{"formula": "MgZnPI", "case": "nanosheet, in-plane uniaxial ε = +3%, ⊥ shortest lattice translation", "xc": "TPSS", "remark": "doubtful", "CBM depth below vacuum [eV]": 2.15}
{"formula": "Sb₄SSe₅", "case": "nanosheet", "xc": "r²SCAN", "CBM depth below vacuum [eV]": 4.73}
{"formula": "ZrSnS₂Se₂", "case": "nanosheet, biaxial in-plane strain ε = +1.5%", "xc": "HSE", "remark": "doubtful", "CBM depth below vacuum [eV]": 5.99}
{"formula": "GaTe", "case": "nanosheet", "xc": "GGA-PBEsol", "CBM depth below vacuum [eV]": 3.83}
{"formula": "Zn₂NBr", "case": "nanosheet, biaxial in-plane strain ε = +2%", "xc": "PBEsol+SOC", "CBM depth below vacuum [eV]": 3.95}
{"formula": "InS", "case": "nanosheet, fixed InSe cell", "xc": "HSE06@PBE", "CBM depth below vacuum [eV]": 4.92}
{"formula": "ZrO₂", "case": "nanosheet", "xc": "HSE", "CBM depth below vacuum [eV]": 2.56}
{"formula": "ZnSiBr6", "case": "sheet", "xc": "GGA-PBE", "CBM depth below vacuum [eV]": 4.50}
{"formula": "ScGe₂SbS₅", "case": "nanosheet, biaxial in-plane strain ε = +1%", "xc": "GGA-PBEsol", "remark": "doubtful", "CBM depth below vacuum [eV]": 5.69}
{"formula": "WMoO₆", "case": "nanosheet", "xc": "r²SCAN", "remark": "doubtful", "CBM depth below vacuum [eV]": 7.13}
{"formula": "InGaSe₂", "case": "nanosheet, biaxial in-plane strain ε = +2.25%", "xc": "PBE0@PBE", "remark": "doubtful", "CBM depth below vacuum [eV]": 4.19}
{"formula": "VSeTe", "case": "nanosheet", "xc": "r2SCAN+rVV10", "CBM depth below vacuum [eV]": 5.04}
{"formula": "WTe₂", "case": "nanosheet, biaxial in-plane strain ε = -0.5%", "xc": "r²SCAN", "CBM depth below vacuum [eV]": 3.67}
{"formula": "CdZnCl4", "case": "sheet", "xc": "GGA-PBE", "CBM depth below vacuum [eV]": 3.91}
{"formula": "GeSb₂Se₄", "case": "nanosheet", "xc": "HSE06@PBE", "remark": "doubtful", "CBM depth below vacuum [eV]": 4.58}
{"formula": "SnSSe", "case": "nanosheet", "xc": "GGA-PBEsol", "CBM depth below vacuum [eV]": 5.71}
{"formula": "MoSSe", "case": "nanosheet, biaxial in-plane strain ε = +4.8%", "xc": "LDA", "CBM depth below vacuum [eV]": 4.66}
{"formula": "CaH4ZnO4", "case": "sheet, -1% biaxial strain in its plane", "xc": "HSE06@PBE", "CBM depth below vacuum [eV]": 1.24}
{"formula": "Ge2SSe3", "case": "sheet", "xc": "rSCAN", "remark": "doubtful", "CBM depth below vacuum [eV]": 5.92}
{"formula": "InGaS₂", "case": "nanosheet, in-plane uniaxial ε = -1.5%, ⊥ shortest lattice translation", "xc": "GGA-PBEsol", "remark": "doubtful", "CBM depth below vacuum [eV]": 4.15}
{"formula": "In₂GaSc₃S₉", "case": "nanosheet", "xc": "GGA-PBEsol", "remark": "doubtful", "CBM depth below vacuum [eV]": 5.36}
{"formula": "WMoSe₃Te", "case": "nanosheet", "xc": "GGA-PBE", "remark": "doubtful", "CBM depth below vacuum [eV]": 3.89}
{"formula": "GeSb₂SeTe₃", "case": "nanosheet", "xc": "revPBE", "remark": "doubtful", "CBM depth below vacuum [eV]": 4.99}
{"formula": "Hf₂TiSnS₈", "case": "nanosheet, εyy = +1.5%, other strain components zero, y in-plane and ⊥ shortest lattice vector", "xc": "GGA-PBEsol", "CBM depth below vacuum [eV]": 5.75}
{"formula": "SnO", "case": "nanosheet", "xc": "GGA-PBEsol", "CBM depth below vacuum [eV]": 2.52}
{"formula": "In₄Te₂SeS", "case": "nanosheet, uniaxially strained by +1.5% along a shortest lattice vector", "xc": "r2SCAN+rVV10", "remark": "doubtful", "CBM depth below vacuum [eV]": 4.29}
{"formula": "In3Ga3Se2STe3", "case": "sheet", "xc": "r²SCAN", "remark": "doubtful", "CBM depth below vacuum [eV]": 4.42}
{"formula": "YInTe2Cl2", "case": "sheet, +4.8% biaxial strain in its plane", "xc": "GGA-PBEsol", "remark": "doubtful", "CBM depth below vacuum [eV]": 4.16}
{"formula": "HfZrSe₃Te", "case": "nanosheet, biaxial in-plane strain ε = +1%", "xc": "r²SCAN", "CBM depth below vacuum [eV]": 4.96}
{"formula": "ZrTi₂SnS₈", "case": "nanosheet, biaxial in-plane strain ε = +1%", "xc": "PW91", "CBM depth below vacuum [eV]": 5.89}
{"formula": "BiSbSTe₂", "case": "nanosheet", "xc": "PBE+SOC", "CBM depth below vacuum [eV]": 4.73}
{"formula": "BiSbSeTe₂", "case": "nanosheet", "xc": "WC", "remark": "doubtful", "CBM depth below vacuum [eV]": 4.51}